Computed values

According to harmonic transition-state theory on rev-vdW-DF2, the reaction Pt(CH3)3(Cp)* → Pt(CH2)(CH3)2(Cp)* + H* on Pt(111) (remark: this method missed its lab check on barriers; an adsorbate's ring lies on the surface, and has nearly left its metal) has a log10 of the reverse rate constant in s⁻¹ at 300 °C, per site at unit coverages of -7.5. At the HSE06 ΔSCF on r2SCAN+rVV10 geometries level, a C atom (bonded to 3 H and C; one of 2 alike) of intact adsorbed acetylacetone (enol) on La2O3(0001) (hexagonal phase, clean surface) (adsorbed at an areal density of 0.83/nm²) (remark: its lab check passed, but had no case like this; at best metastable, as a reacted form is lower; a little less sure, as it converged slowly) shows an E_B(C 1s) (adsorbate-free surface E_vac = 0, calibrated to one experimental line) of 289.51 eV. According to r2SCAN + T-matrix and Boltzmann transport, interstitial Zn in zinc-blende InAs [F-43m] (charge +2, no free-carrier scattering, 1e20 defects/cm³) (remark: this method missed its lab check on dopants that give free carriers; the defect's scattering is probably a little low; the host's gap nearly or wholly closes in this functional) has a reduction in lattice thermal conductivity at 300 K of 39 % and a defect-induced thermal resistivity at 300 K of 26 m K/kW. According to hybrid DFT (HSE06), Re on Si's site in 4H-SiC [P63mc] (in its lowest form at each charge) (remark: not checked against measurements) has a relaxation volume of the defect with charge 0 of 6.6 Å³, a slope of the defect formation energy versus biaxial strain in the (001) plane (tensile positive) for charge state 0 of -175 meV/%, a dE_f/dε for uniaxial stress ∥ [100] (ε > 0 in tension, q = 0, min. over orientations) of -77 meV/% and a strain sensitivity of the defect formation energy under [100] uniaxial tensile stress, signed maximum over orientations (q = 0) of -53 meV/%. According to RPBE//rev-vdW-DF2, the reaction Ir(hfac)(CO)2(g) + 9/7 (CH3)3CNH2(g) → Ir(s) + 24/7 C2H2(g) + 9/7 HCN(g) + 4 CO(g) + 1/2 H2(g) + 6 HF(g) (hfac: hexafluoroacetylacetonate) (remark: this method missed its lab check, putting depositions too far uphill) has an E_elec(products) − E_elec(reactants) of 10.68 eV, a reaction free energy at 200 °C with each gas at 1 bar of 0.00 eV, a reaction free energy at 300 °C with each gas at 1 bar of -1.98 eV and a reaction free energy at 400 °C with each gas at 1 bar of -3.97 eV. According to rev-vdW-DF2, the band of the rock of NH2 bonded to Al and Hf (mixed with the antisymmetric Al-N stretch of NH bonded to three Al; one mode per cell) at the reacting site after the step N-H* + N-Hf(NH2)3* → (N)2Hf(NH2)2* + NH3 (earlier: HfCl4 binds at N-H and loses Cl as HCl, then NH3 replaces the grafted group's Cl with NH2, releasing HCl (three times)) on AlN(10-10) fully covered with Al–NH2 and N–H groups (one adsorbate per top-layer Al or N) (supercell cross-section 0.9 nm²) (remark: not checked against measurements; the product may have lower forms) has an infrared intensity I_⊥ (per cell, field perpendicular to the surface plane) of 0.0 km/mol. According to RPBE//rev-vdW-DF2, Si3H8* + Br* → SiH3SiH2SiH2* + HBr* on Si-terminated Mo3Si(110) with a Br precoverage of 7.4 per nm² (cell cross-section 1.35 nm^2) (remark: the barrier may be too high, as the path starts above the reactants' lowest state; the layer rearranges into a higher form than its reference, and a lower one may exist; it binds differently on the clean surface) has a transition-state energy relative to that on the clean surface, both referenced to the gas phase of 4.63 eV. At the HSE06 ΔSCF level, a Zr atom (bonded to 6 O at 1.99 to 2.47 Å; 2.3 Å from the defect's centre; 1.5 Å into the orthorhombic Hf0.5Zr0.5O2 from the interface) at an O vacancy (charge +2; 0.4 Å into the orthorhombic Hf0.5Zr0.5O2 from the interface) in a stack of layer of (100)-oriented o-Hf0.5Zr0.5O2 with an amorphous SiO2 underlayer (remark: atoms' shifts narrowly missed their lab check; one small model of the interface; the alloy is an ordered stand-in) shows a change in the same atom's Zr 3d binding energy on introducing the defect of 0.59 eV. At the HISS level, the H-vacancy pair (H_i–V_O) in ordered Hf0.5Zr0.5O2 [#7] (2Hf+2Zr-coordinated O site (mean 2.19 Å), net spin polarization 1 μB in the 0 charge state and 0 μB in the -1 charge state, 0 state taken in its metastable configuration) (remark: one charge is never the lowest (negative U); one vibration describes it poorly; such barriers missed their lab check, and real ones can be far lower) shows a classical electron capture barrier at charge 0 from the configuration coordinate diagram of 0.00 eV and a Marcus barrier height for electron trapping at the defect with charge 0 of 0.00 eV. At the r2SCAN+rVV10//rev-vdW-DF2 level, the surface reaction HCOOH_ads → CHOH_ads + O_ads on Ru(0001) with 9.8 × 10¹⁴ cm⁻² of preadsorbed O (cell cross-section 1.02 nm^2) (remark: not checked against measurements) shows a ΔE_r (each adsorbed species calculated separately) of 0.68 eV. According to G0W0@ωB97X-D3(BJ)//ωB97X-D3(BJ), gaseous Zn(OH)(Me-amd) (name: (N,N'-dimethylacetamidinato)(hydroxo)zinc) (remark: not checked against measurements) has a negative of the energy of occupied level 2 relative to vacuum, counted from the highest, degenerate levels grouped of 10.2 eV, a negative of the energy of occupied level 3 relative to vacuum, counted from the highest, degenerate levels grouped of 10.2 eV, a negative of the energy of occupied level 4 relative to vacuum, counted from the highest, degenerate levels grouped of 10.5 eV, a negative of the energy of occupied level 5 relative to vacuum, counted from the highest, degenerate levels grouped of 11.5 eV, a negative of the energy of occupied level 6 relative to vacuum, counted from the highest, degenerate levels grouped of 11.8 eV and a negative of the energy of occupied level 7 relative to vacuum, counted from the highest, degenerate levels grouped of 13.7 eV. According to PBE0-D3(BJ)//ωB97X-D3(BJ), the gas-phase dissociative ionization e⁻ + NbF4(NHtBu) → NbF4⁺ + NHtBu + 2 e⁻ (remark: not checked against measurements) has a thermodynamic energy threshold E_thr at 0 K of 11.42 eV. According to DFT (r2SCAN), Cd on V's site in V2AlC [P63/mmc] (remark: not checked against measurements) has a Cd impurity formation energy, referenced to bulk Cd and bulk V of 3.94 eV. At the r2SCAN on r2SCAN+rVV10 geometries level, a Cl atom (bonded to Mo; accepting an H bond from O; Cl-Mo 2.36 Å) of intact adsorbed MoO2Cl2 on amorphous Ta2O5 with 4.7 OH groups/nm² (adsorbed at an areal density of 0.79/nm²) (remark: one small patch, and a learned potential made the glass; the surface is metastable, as it has a lower form) shows a Bader charge on Cl in the ground state of -0.54 e, a final-state Bader charge of Cl, including the core-hole charge of 0.09 e and an extra electrons in the adsorbate's Bader volumes with the core hole relative to the ground state (overestimate of charge transfer) of 0.23. According to PBE0-D3(BJ) on r2SCAN+rVV10 geometries, the reaction Si-O + CH3OH → Si-OCH3 + H-O of one molecule with one Si-O bond in porous low-k organosilicate glass (SiCOH) with two methyl groups per three Si atoms (simulated as Si27C18O45H54) (lowest value found among bonds of this type) (remark: the same calculation in r2SCAN+rVV10 missed its lab check on reaction energies; the glass is a bond-switching model) has an energy of reaction from the separated gas molecule and glass, negative when energetically favored of -0.45 eV. At the DLPNO-CCSD(T)/CBS//B3LYP-D4 plus ωB97M-V/SMD solvation level, the aqueous cleavage of the Si-Si bond of Si(OH)3-SiH2CH3 (a cluster model of carbon-doped silicon) by F⁻ (extra explicit waters: 3, etchant: 1 M, mechanism: associative) (remark: this method missed its lab check) shows a Δ‡G at 25 °C (greatest increase from the reactants or any preceding local minimum) of 80.1 kJ/mol and a decadic logarithm of the Eyring–Polanyi rate per bond in s⁻¹ at 25 °C with etchant at 1 mol dm⁻³ of -1.2. According to DFT (PBEsol), rutile-phase TiO2 containing 1 Y in place of Ti and 1 Cl in place of O per 16 formula units (lowest-energy config. found, stress = 0, SG Cm) (remark: not checked against measurements; the rutile cell can't hold a distortion that may lower it) has a softest optical mode frequency at Γ (48 atoms per cell, LO-TO splitting not included) of 25 cm-1 and a frequency of the highest zone-center optical mode (48 atoms per cell, no LO/TO splitting) of 816 cm-1. At the r2SCAN+rVV10 level, 6-atom Al nucleus on H-terminated Si(111) (1 H per top Si) (remark: this method missed its lab check; reactions weren't searched for, so a lower one may exist) shows an energy of the configuration with broken surface bonds relative to the lowest-energy intact one of -2.98 eV. At the r2SCAN+rVV10 with PBEsol's Born charges and ε∞ level, TiO2 (anatase, 12 f.u.) with Ti partially replaced by 2 Mg and 4 Sb (lowest in energy of the arrangements tried, relaxed to σ_ij = 0, P-1 space group, ideal anatase frame with a ≤ b, one domain, fixed-strain response at 0 K) (remark: this method missed its lab check) shows a large-signal permittivity along b over ±1 MV/cm of 30.8, an induced polarisation along the b axis at 1 MV/cm of 2.63 μC cm⁻² and a stored energy density ∫E dP from 0 to 1 MV/cm along b of 1.31 J/cm³. At the HSE06 + a hydrogenic model with r2SCAN's band mass level, interstitial H in rhombohedral Bi2Se3 [R-3m] (remark: a lower state may be missing; spin-orbit coupling matters here, and is left out; this method missed its lab check) shows a donor level (0/+) above E_v of 0.84 eV and a donor level (0/+) below E_c of 0.00 eV. According to harmonic transition-state theory on optB88-vdW//rev-vdW-DF2, the loss of one H atom from adsorbed CH3CH2OH to the Mo(110) surface, leaving CH3CH2O* and H*, at a PF3 precoverage of 3.6 per nm² (cell cross-section 1.12 nm^2) (remark: the same calculation in rev-vdW-DF2 missed its lab check on clean surfaces' barriers; any barrier to entering the layer is left out) has a log10 γ (reaction probability per gas-phase collision with the surface, no blocking by the layer, 300 °C) of 0.0. According to r2SCAN ΔSCF on r2SCAN+rVV10 geometries, a Cl atom (in BCl2; bonded to B) of the adsorbed product of the step BCl3 → BCl2* + Cl* on pristine copper (111) substrate (adsorbed at an areal density of 1.14/nm²) (remark: not checked against measurements; the product may have lower forms) has a Cl 2p3/2 binding energy shift relative to Cl bonded to B in gas-phase BCl3 (work function of the adsorbate-free surface added) of -3.03 eV, a Cl 2p3/2 BE shift, initial-state part (adsorbate-free surface WF added, reference: Cl bonded to B in gas-phase BCl3) of 0.09 eV and a Cl 2p3/2 BE shift due to final-state effects, referenced to Cl bound to B in BCl3 vapor (WF of the adsorbate-free surface added to the BE) of -3.12 eV. At the rev-vdW-DF2 level, the reaction Si2H6* → 2 SiH3* on Si-terminated tetragonal WSi2(112) precovered with 4.8 CH3 per nm² (cell cross-section 1.24 nm^2) (remark: the barrier may be too high, as the path starts above the reactants' lowest state; the layer rearranges into a higher form than its reference, and a lower one may exist) shows a length of the breaking Si-Si bond at the TS of 2.55 Å, a ν‡ (magnitude of the imaginary frequency, fixed slab) of 160 cm-1, a total net Bader charge of the adsorbed species in the TS geometry of -0.01 e and a ΔZPE‡ (forward) of -0.02 eV. According to r2SCAN+rVV10, Sc-doped antipolar orthorhombic Pbca HfO2 with 6.25% Sc on the cation sites and 1.56% charge-compensating O vacancies on the O sites (ε_xx = ε_yy = +1% referred to the polar phase's (111) plane, this phase's own lowest-energy orientation, one SQS realization, Hf30Sc2O63) (remark: not checked against measurements) has an energy referenced to the polar Pca21 film of -8.6 meV per formula unit.